Computed values

At the r2SCAN with HSE06 band edges level, Tm_Ir in iridium fluoride (IrF3) in R-3c (at the allowed chemical potentials that minimize its formation energy) shows a formation energy with Fermi level in mid gap of 0.81 eV.
At the HSE06 level, F_Se in Ag2CdSnSe3S in Cm (4b (0.12, 0.24, 0.74)) shows a transition level above valence band (+1/0) of 0.81 eV and a transition level below conduction band (+1/0) of 0.01 eV.
According to r2SCAN+rVV10, the (11-2) facet of barium copper tantalum sulfide (BaCuTaS4) in P21/m (CuS-terminated, with BaS beneath) has a tensile surface stress averaged over directions of 0.8 N/m.
According to r2SCAN+rVV10, neutral Vac_La in lanthanum neodymium hydride (La2Nd2H) in P4/mmm (La-rich growth conditions) has a unrelaxed formation energy of 1.80 eV.
At the r2SCAN level, the (010) facet of gadolinium gallium oxide (Gd3GaO6) in Cmc21 (terminated by 2 O, with O beneath, from the bulk band edges) shows an electron affinity of 2.72 eV.
At the r2SCAN with HSE06 band edges level, Vac_Ga in CuGa2AsS2 in I-4m2 (at the allowed chemical potentials that minimize its formation energy) shows a formation energy with Fermi level in mid gap of 2.46 eV.
According to r2SCAN with HSE06 band edges, Al_Zn in wurtzite-stannite Cu2ZnSnS4 (at the allowed chemical potentials that minimize its formation energy) (remark: further charges may be stable) has a formation energy with Fermi level in mid gap of 0.45 eV.
According to r2SCAN, the (01-2) facet of zinc vanadium oxide (ZnVO3) in P-1 (terminated by 2 O, with ZnV, 2 O and VO2 beneath) has an outer atoms move out from slab middle (O) of 0.18 Å.
At the r2SCAN level, the (310) facet of yttrium nickel boride (YNi2B2) in C2/c (NiB2-terminated, with Y beneath) shows an outer atoms move out from slab middle (Ni) of -0.14 Å.
At the r2SCAN level, Hf on In's site next to Hf on In's site in bixbyite In2O3 in Ia-3 shows a binding energy (positive if they attract) (Hf_In(+1) + Hf_In(+1) → Hf_In–Hf_In(+2)) of -0.29 eV.
According to HSE06, Si_i in Ca5Si2N6 in C2/m has a transition level above valence band (+1/0) of 1.95 eV, a transition level below conduction band (+1/0) of 1.77 eV, a transition level above valence band (0/-1) of 2.35 eV, a transition level below conduction band (0/-1) of 1.37 eV, a transition level above valence band (-1/-2) of 3.04 eV and a transition level below conduction band (-1/-2) of 0.68 eV.
According to HSE06, a (10-10)-oriented Ba3Si6O9N4 surface in P3 (O-terminated, with SiO beneath, from the bulk band edges) has an ionization energy of 6.87 eV.
At the r2SCAN level, an isolated Sb solute atom in yttrium rhodium silicide (Y2RhSi2) in C2/m (remark: it replaces Si; with a chemical potential of -1.41 eV for the replaced atom) shows a heat of solution from its element of -1.50 eV.
At the r2SCAN level, the (113) surface of Ba3Sc2O5S in P4/mmm (ending in half a plane of Sc2S over 2 O) shows a computed gap at face of 1.72 eV.
According to r2SCAN, the (100) facet of Nb-Mo compound Nb7Mo in P4/mmm (terminated by half a plane of Nb, with Nb3Mo beneath) has a work function of 3.53 eV.
At the r2SCAN level, a random alloy of MoC0.5P0.5 in P-6m2 shows an energy of formation of -0.25 eV/atom.
According to r2SCAN+rVV10, Cd3Se2S in Cc has a nearest neighbours (Cd–S) of 2.54 Å and a nearest neighbours (Cd–Se) of 2.63 Å.
According to r2SCAN, the (001) facet of niobium arsenide (Nb3As) in P42/n (terminated by 2 Nb, with NbAs beneath) has a work function of 3.45 eV.
According to r2SCAN, the (111) surface of NdPt2 in Fd-3m (ending in half a plane of Pt over Nd) has a work function of 3.33 eV.
At the HSE06 level, ScInS3 in P21/m shows a computed layer band gap of 2.89 eV.
At the r2SCAN+rVV10 with HSE06 band edges level, H_i in magnesium mercury telluride (MgHgTe2) in I-42d (at the allowed chemical potentials that minimize its formation energy) shows a formation energy with Fermi level in mid gap of 1.65 eV.
According to r2SCAN with HSE06 band edges, Vac_O in Lu(SeO3)F in P21/m (Wyck. 2e, frac. coords 0.08 0.25 0.47, defect's lowest-energy growth limit) (remark: further charges may be stable) has a formation energy with Fermi level in mid gap of 1.68 eV.
At the r2SCAN level, AgCu2AsS4 in I-42m shows an energy above hull of 21 meV/atom, a cohesive energy of 3.41 eV/atom and a density of 4.68 g/cm³.
At the r2SCAN level, the (01-12) facet of lithium strontium ruthenium oxide (LiSr3RuO6) in R-3c (terminated by half a plane of LiSr, with O beneath) shows a surface energy of 1.07 J/m2.